First-principles data

Compound & System & Functional & Remark & Result \\
\hline
amorphous phase of In-Ga-Zn-O with 1:1:4 cation stoichiometry & Zn atom (neighbours O at 1.92, 1.93, 2.00 and 2.08 Å; nearest metal Zn at 2.96 Å; 2.37 Å from the defect) at interstitial H (charge +1; as a hydroxyl; nearest metals Zn at 2.4 Å, Ga at 2.4 Å, Zn at 2.6 Å, In at 2.7 Å and Ga at 2.8 Å) & LAK ΔSCF on r2SCAN geometries & not checked against measurements; a learned potential made the glass; includes a lasting rearrangement of the glass; without the cell's charged background, about 0.2 eV higher per unit of positive charge & Zn 2p core-level binding energy shift relative to the Zn average in the defect-free film 0.64 eV \\
amorphous phase of In-Ga-Zn-O with 2:1:2 cation stoichiometry & Zn atom (with a share of the trapped electrons; neighbours O at 1.97, 2.03 and 2.11 Å; nearest metal In at 2.71 Å; 2.46 Å from the defect) at an O vacancy holding one H (charge -1; as H on metal; the missing O was bonded to 1 Ga and 3 Zn; nearest metals Zn at 1.7 Å, Ga at 2.1 Å, Zn at 2.5 Å, Zn at 2.8 Å and In at 2.8 Å) & HSE06 ΔSCF on r2SCAN geometries & not checked against measurements; a learned potential made the glass; it may ionize in a larger cell; metals trap two of the electrons, and in HSE06 such forms are almost never as stable as charge +1; without the cell's charged background, about 0.2 eV higher per unit of positive charge & Zn 2p core-level binding energy shift relative to the Zn average in the defect-free film 0.18 eV \\
amorphous Ga-Zn-O with Ga:Zn = 1:1 & Zn atom (neighbours O at 1.87, 1.96, 1.99 and 1.99 Å; nearest metal Zn at 2.84 Å), defect-free, quenched sample 6 & r2SCAN ΔSCF & not checked against measurements; a learned potential made the glass & Zn 2p core-level binding energy shift relative to the Zn average in the defect-free film 0.17 eV \\
amorphous phase of In-Ga-Zn-O with 2:3:1 cation stoichiometry & Zn atom (with a share of the trapped electrons; neighbours O at 1.96 and 2.02 Å; H at 1.84 Å; nearest metal Ga at 2.46 Å; 1.58 Å from the defect) at an O vacancy holding one H (charge -1; as H on metal; the missing O was bonded to 1 In, 2 Ga and 1 Zn; nearest metals Zn at 1.6 Å, Ga at 2.0 Å, Ga at 2.1 Å, In at 2.5 Å and Ga at 2.9 Å) & r2SCAN ΔSCF & not checked against measurements; a learned potential made the glass; it may ionize in a larger cell; metals trap two of the electrons, and in HSE06 such forms are almost never as stable as charge +1; without the cell's charged background, about 0.2 eV higher per unit of positive charge & Zn 2p core-level binding energy shift relative to the Zn average in the defect-free film 0.25 eV \\
a-SiO2 on a-InGaZnO4 & Zn atom (bonded to 3 O at 2.00 to 2.07 Å and 1 S at 2.56 Å; bonded to the added S; 2.7 Å into the amorphous InGaZnO4 from the interface) at an O vacancy with added S (charge 0; 1.5 Å into the amorphous InGaZnO4 from the interface) in a stack & HSE06 ΔSCF & atoms' shifts narrowly missed their lab check; one small model of the interface & Zn 2p core-level shift relative to the same atom in the defect-free structure -0.15 eV \\
amorphous Ga-Zn-O with Ga:Zn = 1:5 & Zn atom (neighbours O at 1.88, 1.89 and 1.94 Å; nearest metal Zn at 2.80 Å; 2.35 Å from the defect) at an O vacancy (charge +2; the missing O was bonded to 1 Ga and 3 Zn; nearest metals Zn at 1.8 Å, Zn at 2.1 Å, Zn at 2.3 Å, Ga at 2.5 Å and Zn at 3.2 Å) & r2SCAN ΔSCF & not checked against measurements; a learned potential made the glass; without the cell's charged background, about 0.2 eV higher per unit of positive charge & Zn 2p core-level binding energy shift relative to the Zn average in the defect-free film 0.85 eV \\
amorphous In-Ga-Zn oxide (In:Ga:Zn = 2:1:3) & Zn atom (neighbours O at 1.96, 1.98, 2.14 and 2.37 Å; H at 1.61 Å; nearest metal Ga at 2.65 Å; 1.61 Å from the defect) at an O vacancy holding one H (charge -1; as H on metal; the missing O was bonded to 2 In, 1 Ga and 1 Zn; nearest metals In at 1.8 Å, In at 2.2 Å, Ga at 2.4 Å, Zn at 2.8 Å and Zn at 3.4 Å) & HSE06 ΔSCF on r2SCAN geometries & not checked against measurements; a learned potential made the glass; it may ionize in a larger cell; metals trap two of the electrons, and in HSE06 such forms are almost never as stable as charge +1; includes a lasting rearrangement of the glass; without the cell's charged background, about 0.2 eV higher per unit of positive charge & Zn 2p core-level binding energy shift relative to the Zn average in the defect-free film 0.07 eV \\
amorphous phase of In-Ga-Zn-O with 1:3:6 cation stoichiometry & Zn atom (neighbours O at 1.99, 2.00 and 2.03 Å; H at 1.61 Å; nearest metal Zn at 2.89 Å; 1.61 Å from the defect) at an O vacancy holding one H (charge -1; as H on metal; the missing O was bonded to 2 Ga and 2 Zn; nearest metals Zn at 1.8 Å, Zn at 2.2 Å, Ga at 2.7 Å, Ga at 3.1 Å and Ga at 3.4 Å) & HSE06 ΔSCF on r2SCAN geometries & not checked against measurements; a learned potential made the glass; it may ionize in a larger cell; metals trap two of the electrons, and in HSE06 such forms are almost never as stable as charge +1; without the cell's charged background, about 0.2 eV higher per unit of positive charge & Zn 2p core-level binding energy shift relative to the Zn average in the defect-free film 0.32 eV \\
amorphous Ga-Zn-O with Ga:Zn = 2:1 & Zn atom (with a share of the trapped electrons; neighbours O at 1.99, 2.10 and 2.35 Å; nearest metal Ga at 2.37 Å; 3.24 Å from the defect) at an O vacancy holding one H (charge -1; as H on metal; the missing O was bonded to 2 Ga and 2 Zn; nearest metals Ga at 1.6 Å, Ga at 2.1 Å, Zn at 2.4 Å, Zn at 3.3 Å and Zn at 3.4 Å) & HSE06 ΔSCF on r2SCAN geometries & not checked against measurements; a learned potential made the glass; metals trap two of the electrons; includes a lasting rearrangement of the glass; without the cell's charged background, about 0.2 eV higher per unit of positive charge & Zn 2p core-level binding energy shift relative to the Zn average in the defect-free film 0.01 eV \\